Simulation summary

Compound	Space group	Case	Functional	Remark	Result
CuAgF$_6$	#149	+3.6% shear strain between [11-20] and [1-100]	SCAN+rVV10	-	highest spin moment of any atom 1.067 μB
AlTi$_2$InSb$_4$	#160	-	HISS	-	highest spin moment of any atom 1.441 μB
RbCrS2	R3m	+2% biaxial strain in the (10-10) plane	DFT (LDA)	-	highest spin moment of any atom 2.857 μB; energy relative to the unstrained structure 6.500 meV per atom; average in-plane stress (tensile positive) 2.553 GPa
Ba2CrSbO6	Fm-3m	+0.75% biaxial strain in the (111) plane	PBE0	-	highest spin moment of any atom 2.629 μB; energy relative to the unstrained structure 1.630 meV per atom; average in-plane stress (tensile positive) 2.656 GPa
LiFeTi2O6	R3	-	DFT-HSE06	not the ground state	highest spin moment of any atom 4.161 μB
Cu$_5$W	#155	-	PBEsol+SOC	-	highest spin moment of any atom 0.179 μB; largest absolute orbital contribution to an atom's magnetic moment 0.024 μB
SrCuO6I	P312	+1.5% uniaxial strain along [1-100], other dimensions held	HISS	-	highest spin moment of any atom 1.147 μB; energy relative to the unstrained structure 2.144 meV per atom; applied uniaxial stress (σ > 0 for tension) 3.372 GPa
PtNiF$_6$	#148	-	DFT-HSE06	-	highest spin moment of any atom 1.804 μB
MnCaSi$_2$O$_6$	#148	-	DFT-HSE06	-	highest spin moment of any atom 4.498 μB
PdNiCa$_2$	#225	on the lattice of Ca2PtPd	DFT-HSE06	doubtful	highest spin moment of any atom 0.611 μB
PuCl$_3$	#176	+4.5% biaxial strain in the (0001) plane	DFT-r2SCAN	-	highest spin moment of any atom 4.795 μB; energy relative to the unstrained structure 13.39 meV per atom; average in-plane stress (tensile positive) 1.677 GPa
ZnVBaF$_6$	#149	-	DFT-HSE06	-	highest spin moment of any atom 2.451 μB